| Compound | Space group | observed | Method | Formation energy [eV atom⁻¹] |
|---|---|---|---|---|
| Pb₂SeTe | R-3m, No. 166 | - | PBEsol | -0.44 |
| PbSnSTe | Pmm2, No. 25 | - | MACE-MPA-0 (machine-learned potential) | -0.38 |
| Mg4N | Pm-3m | - | revPBE | -0.23 |
| cupric chloride | P4/mmm, No. 123 | CuCl2 (C2/m): formation enthalpy -220.1 kJ/mol, or -0.7604 eV/atom (298 K) | PBE+D3(BJ) | -0.31 |